crystal; space group; theory; magnetic moment [μ_B/atom]
monoclinic Hg3CoO4; Cm; r2SCAN; 0.00